Computed values

ScGa₇N₈ (Cm) by DFT (r2SCAN) (remark: signs depend on the cell's orientation) → piezoelectric stress coefficient (e11) 0.92 C/m², piezoelectric stress coefficient (e12) -0.43 C/m², piezoelectric stress coefficient (e13) -0.41 C/m², piezoelectric stress coefficient (e15) 0.00 C/m², piezoelectric stress coefficient (e24) 0.08 C/m², piezoelectric stress coefficient (e26) -0.28 C/m²
Si₂Te (Cmcm), evaluated at temperature T = 300 K by r2SCAN+rVV10 → median speed (heat carriers along the best direction) 2.4 km/s, median lifetime (heat carriers along the best direction) 8.9 ps